First-principles data

GGA-PBE predicts that ordered Ta₀.₅Nb₀.₅P (Pmm2, no. 25) (remark: doubtful) has an avg. Fermi velocity v_F of 3.500 10⁵ m/s. GGA-PBEsol gives AlCuNb₂ (Pmmm, no. 47) (+0.5% biaxial strain parallel to (001)) (remark: doubtful) an avg. Fermi velocity v_F of 3.547 10⁵ m/s. LDA predicts that In2NP (P-3m1) (remark: doubtful) has an avg. Fermi velocity v_F of 6.480 10⁵ m/s. optB88-vdW gives ZrN (P6₃/mmc, no. 194) (+1.6% biaxial strain parallel to (0001)) (remark: doubtful) an avg. Fermi velocity v_F of 4.486 10⁵ m/s. rSCAN predicts that AlZn (Fd-3m, no. 227) (in the LiAl lattice) has an avg. Fermi velocity v_F of 13.67 10⁵ m/s. WC+SOC predicts that NaCl-type LaSb (-1% biaxial strain parallel to (001)) has an avg. Fermi velocity v_F of 4.686 10⁵ m/s. GGA-PBEsol predicts that CoTa (P-6m2, no. 187) has an avg. Fermi velocity v_F of 2.781 10⁵ m/s, a degree of spin polarisation around E_F of -19.32 % and a maximum local spin moment of 0.727 Bohr magnetons. PW91 predicts that Ag₃Co (Pmm2, no. 25) (uniaxial strain ε = +1.5% along [100]) (remark: doubtful) has an avg. Fermi velocity v_F of 2.559 10⁵ m/s. r²SCAN gives PbGe (P6₃/mmc, no. 194) (at a pressure of 4.5 GPa) (remark: doubtful) an avg. Fermi velocity v_F of 9.923 10⁵ m/s. LDA gives TlInNP (R3m) (at 1.5 GPa) (remark: doubtful) an avg. Fermi velocity v_F of 4.167 10⁵ m/s. GGA-PBE gives MnFeSe2 (P-3m1) (-0.8% uniaxial strain along [0001]) an avg. Fermi velocity v_F of 2.915 10⁵ m/s, a maximum local spin moment of 3.700 Bohr magnetons, an energy relative to the unstrained structure of 0.390 meV per atom and an axial stress under uniaxial loading (tensile positive) of -0.853 GPa. GGA-PBE gives Sn₂CGe (R3m, no. 160) (remark: doubtful) an avg. Fermi velocity v_F of 4.358 10⁵ m/s.